Computed values

Q: What does r²SCAN give for tetragonal ScRu₂Si₂ in I4/mmm, No. 139?
A: The field gradient Vzz (Sc) is -4.11 ×10²¹ V/m², the field gradient's asymmetry (Sc) is 0.00, the quadrupole coupling size (Sc) is 21.9 MHz, the highest NQR line (Sc) is 4.69 MHz, the field gradient Vzz (Ru) is 7.51 ×10²¹ V/m² and the field gradient's asymmetry (Ru) is 0.00.

Task: estimate the r2SCAN+U+rVV10 result for KCoIrCl6 in C2.
Answer: field gradient Vzz (K) -1.61 ×10²¹ V/m², field gradient's asymmetry (K) 0.02, quadrupole coupling size (K) 2.34 MHz, highest NQR line (K) 1.17 MHz, field gradient Vzz (Co) 8.69 ×10²¹ V/m² and field gradient's asymmetry (Co) 0.07

Task: estimate the r2SCAN+U result for tetragonal RaCuFeCmO₅ in P4mm, No. 99.
Answer: field gradient Vzz (Fe) -1.01 ×10²¹ V/m² and field gradient's asymmetry (Fe) 0.22

Q: What does r²SCAN give for tetragonal MgHf₃Ru₂ in P4/mmm, No. 123?
A: The field gradient Vzz (Mg) is 1.72 ×10²¹ V/m², the field gradient's asymmetry (Mg) is 0.00, the quadrupole coupling size (Mg) is 8.26 MHz, the highest NQR line (Mg) is 2.48 MHz, the field gradient Vzz (Ru) is -2.78 ×10²¹ V/m² and the field gradient's asymmetry (Ru) is 0.00.

Q: What does r2SCAN+rVV10 give for rhombohedral Ca₂PtAl in R3m, No. 160?
A: The field gradient Vzz (Al) is 4.37 ×10²¹ V/m², the field gradient's asymmetry (Al) is 0.00, the quadrupole coupling size (Al) is 15.5 MHz and the highest NQR line (Al) is 4.65 MHz.

Task: estimate the r2SCAN+U result for monoclinic PbMoP₂O₈ in C2/c, No. 15.
Answer: field gradient Vzz (Pb) 9.07 ×10²¹ V/m², field gradient's asymmetry (Pb) 0.83, field gradient Vzz (Mo) -6.03 ×10²¹ V/m², field gradient's asymmetry (Mo) 0.73, quadrupole coupling size (Mo) 3.21 MHz and highest NQR line (Mo) 0.888 MHz

Q: What does r²SCAN give for monoclinic Li₂PbRh₂O₆ in C2/m, No. 12?
A: The field gradient Vzz (Rh) is 3.44 ×10²¹ V/m² and the field gradient's asymmetry (Rh) is 0.42.

Q: What does r2SCAN+U give for monoclinic Ba₂NpO₂(PO₄)₂ in C2/m, No. 12?
A: The field gradient Vzz (Ba) is 7.69 ×10²¹ V/m², the field gradient's asymmetry (Ba) is 0.19, the quadrupole coupling size (Ba) is 43.9 MHz, the highest NQR line (Ba) is 22.1 MHz, the field gradient Vzz (P) is -2.91 ×10²¹ V/m² and the field gradient's asymmetry (P) is 0.83.

Task: estimate the r²SCAN result for Ti6Pb2O in P-3m1.
Answer: field gradient Vzz (O) -0.51 ×10²¹ V/m², field gradient's asymmetry (O) 0.26, quadrupole coupling size (O) 0.317 MHz and highest NQR line (O) 0.094 MHz

Q: What does r²SCAN give for orthorhombic CaY₃Au₂ in Pmc2₁, No. 26?
A: The field gradient Vzz (Ca) is -0.30 ×10²¹ V/m², the field gradient's asymmetry (Ca) is 0.13, the quadrupole coupling size (Ca) is 0.294 MHz and the highest NQR line (Ca) is 0.063 MHz.

Task: estimate the r²SCAN result for Zr4CSe5 in C2/m.
Answer: field gradient Vzz (C) -0.73 ×10²¹ V/m² and field gradient's asymmetry (C) 0.19

Q: What does r²SCAN give for cubic HfGa₇ in Fm-3m, No. 225?
A: The field gradient Vzz (Hf) is 0.00 ×10²¹ V/m².